First-principles data

1. CoCp2 adsorbed on hydroxylated anatase TiO2(001), with 4.7 terminal OH per nm², molecular adsorption, coverage 0.78 nm⁻²: r²SCAN+rVV10 (remark: the gap nearly closes, so it's sensitive to the cell and method; the real surface's reconstruction is left out) closest nonbonded contact between adsorbate H and surface Ti 2.94 angstrom, largest Δd(Co-C) on adsorption -0.095 angstrom, largest adsorption-induced change in C-C bond length 0.019 angstrom
2. dicobalt hexacarbonyl tert-butylacetylene adsorbed on TiN(111), with a full layer of O in the places of the next N, molecular adsorption, coverage 0.68 nm⁻²: r²SCAN+rVV10 (remark: an idealized termination) closest nonbonded contact between adsorbate H and surface Ti 3.02 angstrom, largest adsorption-induced change in Co-Co bond length 0.014 angstrom, largest Δd(Co-C) on adsorption -0.014 angstrom